{"compound": "monoclinic Sc₂TaNbO₈", "space_group": "#5", "method": "SevenNet-l3i5 (machine-learned potential)", "volume per atom [A^3/atom]": 11}
{"compound": "hexagonal TaP", "space_group": "#187", "system": "fixed MoP cell", "method": "DFT-PBE", "electronic density of states near the Fermi level (within about 0.2 eV) [states/eV per atom]": 0.153, "mean carrier speed at the Fermi energy [10⁵ m/s]": 4.524}
{"compound": "hexagonal SnGe", "space_group": "#194", "method": "DFT (LDA)", "remark": "doubtful: it relaxed to a cell whose proportions differ from the given one's by over 8%", "electronic density of states near the Fermi level (within about 0.2 eV) [states/eV per atom]": 0.529, "mean carrier speed at the Fermi energy [10⁵ m/s]": 10.62, "energy per atom referenced to the P3̄m1 structure [meV/atom]": 29.56}
{"compound": "monoclinic Mg₂VGaO₅", "space_group": "#9", "method": "PBE+U", "calculated lowest unoccupied minus highest occupied band energy on the Brillouin-zone sampling grid (can exceed the band gap, 0 if smaller than 0.1 eV) [eV]": 0.98}